Calculated properties

Within DFT-r2SCAN, the threading mixed (a+c) dislocation in OZn (P6$_3$mc, No. 186) (b = (1/3)⟨11-23⟩, u = [0001], gliding on (1$\bar{1}$00), lowest-energy core of those found, periodic array of dipoles, d$_{core}$–core = 17 Å) (remark: not checked against measurements) is found to have a prelogarithmic elastic factor of 0.862 eV/Å and an excess volume per unit length (mean of two unlike cores) of -3.5 Å³/Å.

A C atom (in a molecule with no bond to the surface; bonded to 2 H, O and C) of intact adsorbed BuOH on a-SiO$_2$ (4.1 OH/nm²) (adsorbate coverage of 0.69 per nm²) was studied in r2SCAN on r2SCAN+rVV10 geometries (remark: one small patch, and a learned potential made the glass; the surface is metastable, as it has a lower form), where its Bader charge of C (ground state) equals 0.48 e, its Bader charge of C (with the core hole, counting its charge) equals -0.59 e and its adsorbate's gain of Bader electrons with the core hole (which overstates the charge transfer) equals 0.07.

Al(acac)(CH$_3$)$_2$ adspecies on the (111) surface of Al/Sc-terminated Al$_3$Sc (acac: acetylacetonate) was studied in rev-vdW-DF2 (remark: this method missed its lab check on binding energies), where its harmonic free energy of adsorption at 10 Pa (200 °C) equals 0.03 eV, its harmonic free energy of adsorption at 10 Pa (300 °C) equals 0.35 eV and its harmonic free energy of adsorption at 10 Pa (400 °C) equals 0.68 eV.

The reaction RuCpEt(CO)2 → RuC9H10O2* (in which the surface's Si-N bond parts; RuCpEt(CO)2 = dicarbonyl(cyclopentadienyl)(ethyl)ruthenium) on non-crystalline Si$_3$N$_4$ with 4.3 surface NH$_2$ and 4.3 surface NH per square nanometer (cell footprint 1.16 nm²) was studied in ωB97M-V//r2SCAN+rVV10 (remark: not checked against measurements; its edge-sharing tetrahedra may be unusually reactive; one patch of a glass that a learned potential made; the slab has a lower form), where its reaction energy (from the separated reactants to the adsorbed products) equals -0.85 eV.